First-principles data

| Crystal | Symmetry | Case | Theory | Remark | Electron affinity (EA) [eV] | lab value |
|---|---|---|---|---|---|---|
| MoSSe | - | freestanding sheet | HSE06@PBE | doubtful | 3.9 | - |
| CsTlClI(1 1 0) slab | P4mm | 7.0 Å thin film | DFT (LDA) | - | 2.0 | - |
| MgCl2 | Pmma | sheet, 2 layers | DFT-HSE06 | - | 2.6 | - |
| InGaPSb | R3m | (11-20) surface, 8.4 Å film | PW91 | - | 3.8 | - |
| Al2CS(11-20) slab | R3m | 13.8 Å thin film | HSEsol | - | 3.7 | - |
| SrCuP(11-20) slab | P63/mmc | 6.2 Å thin film | DFT-r2SCAN | - | 3.2 | - |
| B3 aluminum antimonide(1 1 0) slab | - | 13.1 Å thin film | SCAN | - | 4.3 | electron affinity 3.65 eV (single crystal, (110) face, photoelectric threshold minus gap) |
| NbVO5(0 1 0) slab | Cm | 5.5 Å thin film | r2SCAN+rVV10 | - | 4.8 | - |
| Mg3ZnO4 | C2/m | (010) surface, 7.6 Å film | HSE06+D3(BJ) | - | 2.9 | - |
| MoSTe | - | freestanding sheet | revPBE | doubtful | 3.2 | - |
| NaSbO2 (sodium antimonite) | C2/c | (0 0 1) slab, 4.4 Å thin film | HSE06@PBE | - | 2.0 | - |
| CsCl-type CsI | Pm-3m | (110) surface, 13.2 Å film | DFT-HSE06 | - | 1.4 | CsI (Pm-3m): electron affinity 0.1 eV |
| Cd3SSeTe(0 1 0) slab | Cm | 8.7 Å thin film | HSE06@PBE | - | 3.9 | - |
| Sb2S3 (antimony trisulfide) | Pnma | freestanding sheet, 1 monolayer | r2SCAN+D3(BJ) | - | 4.1 | - |
| KAg2SbTe4(1 0 0) slab | I-42m | 18.3 Å thin film | RPBE | - | 3.8 | - |
| antifluorite sodium selenide(1 1 0) slab | - | 19.3 Å thin film | DFT (LDA) | doubtful: the cell isn't fully relaxed | 2.9 | - |